Computed values

Calculations on F diffusion along the Σ5 (001) twist grain boundary in bcc Mo with r2SCAN (remark: this method missed its lab check) yield an energy of F in the substitutional position above its ground-state configuration there of 0.44 eV and an interstitial fluorine energy relative to the most stable fluorine state there of 0.00 eV.